Calculated properties

At the r²SCAN+U level, La3Ni2O6 (space group I4/mmm) shows an avg. Bader charge (La) of 2.10 e, an avg. Bader charge (Ni) of 0.89 e and an avg. Bader charge (O) of -1.34 e.
At the r²SCAN+rVV10 level, C9H6O2 (space group P-1) shows an avg. Bader charge (H) of 0.18 e.